Calculated properties

According to DFT-r2SCAN, the europium platinum silicide EuPt2Si2 in I4/mmm has an interband ε2 (0.5 eV) of 95, an interband ε2 (0.75 eV) of 60, an interband ε2 (1 eV) of 36, an interband ε2 (1.25 eV) of 25, an interband ε2 (1.5 eV) of 18 and an interband ε2 (2 eV) of 9.9.
According to r2SCAN+U, Pb8MnFe2F24 in P21/c has a magnetic moment of 0.14 μB/atom.